Computed values

tetragonal ZrPd2Au (No. 139) by DFT-r2SCAN → volume 16.7 Å³ per atom
tetragonal Cs2PdI2Cl4 (No. 139), (100) surface, 16.1 Å thin film by DFT-HSE06 → ionization energy 7.09 eV
monoclinic Ag4In5 (No. 12), (100) surface, 15.0 Å thin film by v2-sregTM (remark: doubtful) → density of states within about 0.2 eV of the Fermi level 0.354 states/eV per atom
chalcopyrite zinc germanium arsenide, substitutional nickel impurity at the zinc site, Ni doping level: 10% by PBEsol+DMFT → largest lasting moment of a d shell in the paramagnet 0.354 μB, largest instantaneous moment of a d shell 0.982 μB